{"formula": "HfNiCuSi2", "sg": "I-4m2", "xc": "PBEsol + spin-orbit coupling", "temperature coefficient of resistivity at room temperature [% per K]": 0.38, "resistivity ρ at T = 77 K [micro-ohm cm]": 1.7, "8 nm wire resistivity at room temperature along the best of three axes [micro-ohm cm]": 30, "current-weighted carrier mean free path ℓ (300 K) [nm]": 14, "Drude relaxation time at room temperature [fs]": 22, "electronic thermal conductivity from the Wiedemann–Franz law at room temperature [W/mK]": 62}
{"formula": "YTaB4", "sg": "P6/mmm", "xc": "r²SCAN", "temperature coefficient of resistivity at room temperature [% per K]": 0.50, "resistivity ρ at T = 77 K [micro-ohm cm]": 0.62, "8 nm wire resistivity at room temperature along the best of three axes [micro-ohm cm]": 22, "current-weighted carrier mean free path ℓ (300 K) [nm]": 24, "Drude relaxation time at room temperature [fs]": 27, "electronic thermal conductivity from the Wiedemann–Franz law at room temperature [W/mK]": 89}
{"formula": "Li2MgIn", "sg": "Fm-3m", "xc": "r²SCAN", "temperature coefficient of resistivity at room temperature [% per K]": 0.38, "resistivity ρ at T = 77 K [micro-ohm cm]": 1.4, "8 nm wire resistivity at room temperature along the best of three axes [micro-ohm cm]": 20, "current-weighted carrier mean free path ℓ (300 K) [nm]": 14, "Drude relaxation time at room temperature [fs]": 12, "electronic thermal conductivity from the Wiedemann–Franz law at room temperature [W/mK]": 82}
{"formula": "Pt", "sg": "Fm-3m", "xc": "PBEsol + spin-orbit coupling", "temperature coefficient of resistivity at room temperature [% per K]": 0.35, "resistivity ρ at T = 77 K [micro-ohm cm]": 1.8, "8 nm wire resistivity at room temperature along the best of three axes [micro-ohm cm]": 16, "current-weighted carrier mean free path ℓ (300 K) [nm]": 5.9, "Drude relaxation time at room temperature [fs]": 8.9, "electronic thermal conductivity from the Wiedemann–Franz law at room temperature [W/mK]": 76}
{"formula": "Ba4Nb3O10", "sg": "I4/mmm", "xc": "r²SCAN", "temperature coefficient of resistivity at room temperature [% per K]": 0.48, "resistivity ρ at T = 77 K [micro-ohm cm]": 1.4, "8 nm wire resistivity at room temperature along the best of three axes [micro-ohm cm]": 23, "current-weighted carrier mean free path ℓ (300 K) [nm]": 11, "Drude relaxation time at room temperature [fs]": 20, "electronic thermal conductivity from the Wiedemann–Franz law at room temperature [W/mK]": 36}
{"formula": "LaIr2Si2", "sg": "P4/nmm", "xc": "r²SCAN", "temperature coefficient of resistivity at room temperature [% per K]": 0.36, "resistivity ρ at T = 77 K [micro-ohm cm]": 8.3, "8 nm wire resistivity at room temperature along the best of three axes [micro-ohm cm]": 46, "current-weighted carrier mean free path ℓ (300 K) [nm]": 3.3, "Drude relaxation time at room temperature [fs]": 6.5, "electronic thermal conductivity from the Wiedemann–Franz law at room temperature [W/mK]": 15}
{"formula": "Ba2Ga7Sn", "sg": "P-4m2", "xc": "r²SCAN", "temperature coefficient of resistivity at room temperature [% per K]": 0.35, "resistivity ρ at T = 77 K [micro-ohm cm]": 3.6, "8 nm wire resistivity at room temperature along the best of three axes [micro-ohm cm]": 30, "current-weighted carrier mean free path ℓ (300 K) [nm]": 11, "Drude relaxation time at room temperature [fs]": 10, "electronic thermal conductivity from the Wiedemann–Franz law at room temperature [W/mK]": 40}
{"formula": "W3Mo", "sg": "P4/mmm", "xc": "r²SCAN", "temperature coefficient of resistivity at room temperature [% per K]": 0.37, "resistivity ρ at T = 77 K [micro-ohm cm]": 0.68, "8 nm wire resistivity at room temperature along the best of three axes [micro-ohm cm]": 15, "current-weighted carrier mean free path ℓ (300 K) [nm]": 16, "Drude relaxation time at room temperature [fs]": 16, "electronic thermal conductivity from the Wiedemann–Franz law at room temperature [W/mK]": 130}
{"formula": "L12 Cu3Ag", "sg": "Pm-3m", "xc": "r²SCAN", "temperature coefficient of resistivity at room temperature [% per K]": 0.36, "resistivity ρ at T = 77 K [micro-ohm cm]": 0.43, "8 nm wire resistivity at room temperature along the best of three axes [micro-ohm cm]": 12, "current-weighted carrier mean free path ℓ (300 K) [nm]": 32, "Drude relaxation time at room temperature [fs]": 27, "electronic thermal conductivity from the Wiedemann–Franz law at room temperature [W/mK]": 290}
{"formula": "Zr5Ni4Al", "sg": "P4/m", "xc": "r²SCAN", "temperature coefficient of resistivity at room temperature [% per K]": 0.35, "resistivity ρ at T = 77 K [micro-ohm cm]": 14, "8 nm wire resistivity at room temperature along the best of three axes [micro-ohm cm]": 60, "current-weighted carrier mean free path ℓ (300 K) [nm]": 3.1, "Drude relaxation time at room temperature [fs]": 8.7, "electronic thermal conductivity from the Wiedemann–Franz law at room temperature [W/mK]": 9.5}
{"formula": "TaW3", "sg": "P4/mmm", "xc": "PBEsol + spin-orbit coupling", "temperature coefficient of resistivity at room temperature [% per K]": 0.37, "resistivity ρ at T = 77 K [micro-ohm cm]": 0.61, "8 nm wire resistivity at room temperature along the best of three axes [micro-ohm cm]": 19, "current-weighted carrier mean free path ℓ (300 K) [nm]": 26, "Drude relaxation time at room temperature [fs]": 25, "electronic thermal conductivity from the Wiedemann–Franz law at room temperature [W/mK]": 160}
{"formula": "MgAlSi", "sg": "Pnma", "xc": "r²SCAN", "temperature coefficient of resistivity at room temperature [% per K]": 0.39, "resistivity ρ at T = 77 K [micro-ohm cm]": 1.4, "8 nm wire resistivity at room temperature along the best of three axes [micro-ohm cm]": 18, "current-weighted carrier mean free path ℓ (300 K) [nm]": 13, "Drude relaxation time at room temperature [fs]": 12, "electronic thermal conductivity from the Wiedemann–Franz law at room temperature [W/mK]": 60}
{"formula": "LaRu2P2", "sg": "I4/mmm", "xc": "r²SCAN", "temperature coefficient of resistivity at room temperature [% per K]": 0.36, "resistivity ρ at T = 77 K [micro-ohm cm]": 8.0, "8 nm wire resistivity at room temperature along the best of three axes [micro-ohm cm]": 32, "current-weighted carrier mean free path ℓ (300 K) [nm]": 3.3, "Drude relaxation time at room temperature [fs]": 5.9, "electronic thermal conductivity from the Wiedemann–Franz law at room temperature [W/mK]": 17}
{"formula": "Ti6Ni7Ga16", "sg": "Fm-3m", "xc": "r²SCAN", "temperature coefficient of resistivity at room temperature [% per K]": 0.35, "resistivity ρ at T = 77 K [micro-ohm cm]": 16, "8 nm wire resistivity at room temperature along the best of three axes [micro-ohm cm]": 140, "current-weighted carrier mean free path ℓ (300 K) [nm]": 6.6, "Drude relaxation time at room temperature [fs]": 15, "electronic thermal conductivity from the Wiedemann–Franz law at room temperature [W/mK]": 8.5}
{"formula": "TaRh3Al2", "sg": "P4/mmm", "xc": "PBEsol + spin-orbit coupling", "temperature coefficient of resistivity at room temperature [% per K]": 0.35, "resistivity ρ at T = 77 K [micro-ohm cm]": 1.6, "8 nm wire resistivity at room temperature along the best of three axes [micro-ohm cm]": 22, "current-weighted carrier mean free path ℓ (300 K) [nm]": 19, "Drude relaxation time at room temperature [fs]": 20, "electronic thermal conductivity from the Wiedemann–Franz law at room temperature [W/mK]": 84}
{"formula": "Ho2CdGe2", "sg": "P4/mbm", "xc": "r²SCAN", "temperature coefficient of resistivity at room temperature [% per K]": 0.35, "resistivity ρ at T = 77 K [micro-ohm cm]": 7.1, "8 nm wire resistivity at room temperature along the best of three axes [micro-ohm cm]": 47, "current-weighted carrier mean free path ℓ (300 K) [nm]": 8.8, "Drude relaxation time at room temperature [fs]": 14, "electronic thermal conductivity from the Wiedemann–Franz law at room temperature [W/mK]": 19}